DFT results

vdW-DF2 predicts that ordered Mg0.75Hg0.25S0.25Te0.75 (Pmm2, orthorhombic) (uniaxial strain ∥ [100]: +1%, transverse dimensions constant) has a hole conductivity effective mass (directional harmonic mean) of 0.344 mₑ.
LDA predicts that diarsenic trisulfide (P-1, triclinic) (under uniaxial strain of -0.75% in the [100] direction) (remark: doubtful: it includes the strain energy of another functional's geometry) has a total energy per atom referenced to zero strain of -0.004 meV atom⁻¹.
PW91 gives Na2Te (Fm-3m) (+2.4% uniaxial strain along [111], other dimensions held) a static dielectric constant of 8.1.
PET-OMat-S (machine-learned potential) gives PbCdTe2 (R-3m, rhombohedral) ((0001) plane strained biaxially by -1.5%) a total energy per atom referenced to zero strain of 2.483 meV atom⁻¹ and an avg. in-plane stress (+ = tension) of -0.830 GPa.